Cs2IrClBr5 [I4mm, tetragonal], point defect Sb_{Ir}, 1/4 substitution
functional: r²SCAN+rVV10
substitution energy: -1.57 eV

PtS [P4_2/m, tetragonal], point defect W_{Pt} (site 3 of 3), 1/16 substitution
functional: HSE06 hybrid DFT
remark: doubtful: it includes the strain energy of another functional's geometry
substitution energy: 2.59 eV

RuAl2 [I4/mmm, tetragonal], point defect Rh_{Al}, 1/18 substitution
functional: MACE-MPA-0 (machine-learned potential)
substitution energy: 0.46 eV

Pb7S3Se3Te [Cm, monoclinic], point defect Sn_{Pb} (site 2 of 7), 1/21 substitution
functional: r²SCAN-L
remark: doubtful: it includes the strain energy of another functional's geometry
substitution energy: 0.58 eV